Computed values

CaGe2O8Pb3 (C2) was studied in DFT (r2SCAN), where its mean atomic volume equals 15 A^3/atom.
A Pb(Ag) center in AgBrO2Sr2 (R-3m) (substitution level 1/4) was studied in DFT (r2SCAN), where its calculated maximum gap around the Fermi energy equals 1.331 eV and its calculated ε(lowest unoccupied) − ε(highest occupied) equals 0.437 eV.
Within HSEsol, the (110) facet of Ba5AgZn4 intermetallic (P4/mmm) (thickness t = 11.3 Å) (remark: doubtful: it includes the strain energy of another functional's geometry) is found to have a surface energy γ of 0.5 J/m2.
A neutral Nb-on-Al antisite (next to 3 Al, 12 Fe and 1 Nb) in NbFe8Al3 (P3m1) (36-atom cell, from the pure elements) was studied in DFT-PBEsol, where its formation energy E_f equals -0.2 eV.
A Ru(Mg) (q = 0) center in MgTaRuCo intermetallic (F-43m) (cell size N_atoms = 32) was studied in TM, where its mean density of states in a window of roughly ±0.4 eV centred on EF equals 0.434 states/eV per atom, its spin polarization ratio near the Fermi energy equals 15.94 %, its net spin magnetic moment per cell equals 2.799 μ_B and its max. atomic spin moment ms equals 0.698 μ_B.
Within DFT-PBEsol, the (001) facet of potassium gold sulfide (KAuS3) (C2/c) (thickness t = 10.3 Å) is found to have an electron affinity (EA) of 3.2 eV.
Within DFT-PBEsol, a V(Sc) (q = 0) center (site 3 of 3) in scandium aluminum nitride (Sc5AlN6) (Pmmm) (cell size N_atoms = 48) is found to have a max. atomic spin moment ms of 0.134 μ_B.
Sc2RhGa8 intermetallic (Cmmm) was studied in DFT (LDA), where its mean density of states in a window of roughly ±0.4 eV centred on EF equals 0.333 states/eV per atom.
Within v2-sregTM, the (101) facet of RhIn2 intermetallic (I4/mcm) (thickness t = 10.7 Å) (remark: doubtful) is found to have a mean density of states in a window of roughly ±0.2 eV centred on EF of 0.421 states/eV per atom.
SrMgIn3 intermetallic (F222) was studied in BLYP, where its mean atomic volume equals 31 A^3/atom.
The (10-10) facet of cobalt aluminum germanide (CoAl6Ge2) (P-62m) (thickness t = 23.0 Å) was studied in HISS, where its mean density of states in a window of roughly ±0.2 eV centred on EF equals 0.188 states/eV per atom.
Within DFT (r2SCAN), a Ru(Al) center in V3Al intermetallic (Pm-3n) (substitution level 1/8) is found to have a mean density of states in a window of roughly ±0.4 eV centred on EF of 1.193 states/eV per atom, a spin polarization ratio near the Fermi energy of -7.17 %, a net spin magnetic moment per cell of 8.03 μ_B and a max. atomic spin moment ms of 0.316 μ_B.
Within DFT-PBEsol, a (010) film of V3WRu2 (about 13 Å thick ({110} on the underlying cubic axes), with Mn for the outermost Ru) is found to have an electron work function of 4.8 eV.
Within DFT (r2SCAN), the β-LaS2 (100) surface (thickness t = 8.0 Å) is found to have an IP of 6.1 eV.
Within TASK, orthorhombic N2SnZn (Pna21) is found to have a calculated energy gap of 1.0 eV.
A Se(Pd) (q = 0) center in potassium palladium selenide (K2PdSe2) (Immm) (35-atom supercell, elemental reference states) was studied in PET-OMat-S (machine-learned potential), where its formation energy E_f equals 0.8 eV.
Within MVS, a 2D slab of beta-As2Te3 (3L) is found to have a conduction-band effective mass of 0.41 mₑ.
Within r2SCAN+SOC, a Ti(Zr) (q = 0) center (site 3 of 3) in ordered Zr0.625Ti0.375N (P2/m) (cell size N_atoms = 32) is found to have a mean density of states in a window of roughly ±0.4 eV centred on EF of 0.388 states/eV per atom.
Within r2SCAN+SOC, a Sn(Mg) center (next to 2 Ag, 1 Au, 5 La and 4 Mg) in Mg4La2AuAg intermetallic (Amm2) (substitution level 1/16) (remark: doubtful: it includes the strain energy of another functional's geometry) is found to have a substitutional energy of -0.7 eV.
A V(B) (q = 0) center (site 2 of 2) in huntite-type B4Fe3LaO12 (cell size N_atoms = 40) was studied in PBEsol+SOC (remark: not the ground state), where its net spin magnetic moment per cell equals 26.96 μ_B, its max. atomic spin moment ms equals 4.038 μ_B and its maximum magnitude of the site-projected orbital moment equals 0.018 μ_B.
HfTi2Mn8Zn intermetallic (P3m1) was studied in DFT-PBEsol, where its elastic tensor component C33 equals 363.0 GPa, its elastic tensor component C44 equals 69.34 GPa and its Poisson's ratio (Voigt–Reuss–Hill average) equals 0.354.
An As(S) center in Hf2SSe5Ti (P3m1) (substitution level 1/4) was studied in r2SCAN+D3(BJ), where its substitutional energy equals 2.8 eV.
The (100) facet of calcium beryllium nitride (Ca2BeN2) (I4/mmm) (thickness t = 5.3 Å) was studied in DFT-PBEsol, where its electron work function equals 3.5 eV.
nickel aluminum sulfide (NiAlS2) (I-42d) was studied in optB86b-vdW (remark: doubtful: it includes the strain energy of another functional's geometry), where its formation enthalpy equals -0.8 eV per atom.